Within vdW-DF-cx, the (110) surface of Ir₃Ni intermetallic in P4/mmm, no. 123 (7.6-Å-thick slab) (remark: doubtful: it includes the strain energy of another functional's geometry) is found to have a surface energy of 3.6 J/m2.

Within DFT-PBEsol, the (110) surface of MgYAu₂ intermetallic in P4/mmm, no. 123 (7.2-Å-thick slab) is found to have a surface energy of 1.0 J/m2.

U₂PN₂ (101̄1) in P3̄m1, no. 164 (5.8-Å-thick slab) was studied in PBEsol+SOC, where its surface energy equals 2.1 J/m2.

The (112̄0) surface of FeIr₂ intermetallic in P3̄m1, no. 164 (6.7-Å-thick slab) was studied in vdW-DF-cx (remark: doubtful: it includes the strain energy of another functional's geometry), where its surface energy equals 3.5 J/m2.

Within DFT-PBEsol, ordered AlP₀.₅As₀.₅ (112̄0) in P6̄m2, no. 187 (10.9-Å-thick slab) is found to have a surface energy of 0.9 J/m2.

The (101) surface of SrNi₄Sn₂ intermetallic in I4/mcm, no. 140 (13.7-Å-thick slab) was studied in DFT-HSE06 (remark: doubtful: it includes the strain energy of another functional's geometry), where its surface energy equals 1.2 J/m2.

Within PET-OMat-S (machine-learned potential), the (110) surface of TaPt₃Ni intermetallic in C2/c, no. 15 (8.5-Å-thick slab) is found to have a surface energy of 2.1 J/m2.

The (001) surface of ReAl₁₂ intermetallic in Im3̄, no. 204 (3.7-Å-thick slab) was studied in DFT-HSE06 (remark: doubtful: it includes the strain energy of another functional's geometry), where its surface energy equals 1.4 J/m2.

Within DFT-r2SCAN, Cs₂NH₅ (010) in Cm, no. 8 (8.8-Å-thick slab) is found to have a surface energy of 0.1 J/m2.

The (010) surface of CuInGa₃ intermetallic in P2₁/m, no. 11 (5.8-Å-thick slab) was studied in DFT-r2SCAN, where its surface energy equals 0.7 J/m2.

Within DFT-r2SCAN, the (001) surface of K₂UO₄ (potassium monouranate) in I4/mmm, no. 139 (19.8-Å-thick slab) is found to have a surface energy of 0.2 J/m2.

Within PET-OMAD-S (machine-learned potential), the (001) surface of rhodium antimonide RhSb in Pnma, no. 62 (12.6-Å-thick slab) is found to have a surface energy of 1.1 J/m2.

The (001) surface of Co₈In intermetallic in I4/mmm, no. 139 (3.6-Å-thick slab) was studied in DFT-PBEsol, where its surface energy equals 2.4 J/m2.

Within DFT-HSE06, ordered Mg₀.₅Zn₀.₅SiO₃ (110) in C2/c, no. 15 (12.9-Å-thick slab) is found to have a surface energy of 0.9 J/m2.

The (100) surface of calcium silver copper silicide CaAgCuSi₂ in I4̄m2, no. 119 (8.2-Å-thick slab) was studied in PET-OMat-S (machine-learned potential), where its surface energy equals 1.0 J/m2.

Sr₄BiTe₂Br (100) in I4/mmm, no. 139 (9.9-Å-thick slab) was studied in MACE-MPA-0+D3(BJ) (machine-learned potential), where its surface energy equals 0.5 J/m2.

The (100) surface of Ba2As in I4/mmm (4.9 Å film) was studied in PET-OMAD-S (machine-learned potential), where its surface energy equals 0.1 J/m2.

The (100) surface of BaZn₂AlSn intermetallic in I4mm, no. 107 (6.9-Å-thick slab) was studied in HSE12+SOC (remark: doubtful: it includes the strain energy of another functional's geometry), where its surface energy equals 0.8 J/m2.

Within DFT-PBEsol, GdZnPO (112̄0) in R3̄m, no. 166 (5.8-Å-thick slab) is found to have a surface energy of 1.1 J/m2.

The (100) surface of Mg5Se4Te in I-4m2 (8.6 Å film) was studied in WC (remark: doubtful: it includes the strain energy of another functional's geometry), where its surface energy equals 0.5 J/m2.

Within PET-MAD-S 1.6 (machine-learned potential), the (001) surface of zirconium selenide Zr₅Se₄ in I4/m, no. 87 (7.2-Å-thick slab) is found to have a surface energy of 1.3 J/m2.

Within DFT-r2SCAN, the (010) surface of lanthanum oxide LaO₂ in C2/m, no. 12 (8.2-Å-thick slab) is found to have a surface energy of 1.0 J/m2.

The (100) surface of yttrium zirconium germanide YZrGe in P4/nmm, no. 129 (12.4-Å-thick slab) was studied in DFT-PBEsol, where its surface energy equals 1.6 J/m2.

Within DFT-HSE06, Cd₂P₃I (010) in C2/c, no. 15 (9.3-Å-thick slab) is found to have a surface energy of 0.7 J/m2.